At the r2SCAN level, the monoclinic Al3 Au9 Sm2(111) surface [C2/c] shows a surface energy γ of 1.11 J m-2.
At the r2SCAN level, the (112) surface of LiPd2Ga [P4/mmm] shows a surface energy γ of 1.35 J m-2.
At the r2SCAN level, the monoclinic C6 Ca2 Y1(10-1) surface [C2/m] shows a surface energy γ of 0.72 J m-2.
According to r2SCAN, the orthorhombic Sn1 Ti3(221) surface [Cmcm] has a surface energy γ of 1.63 J m-2.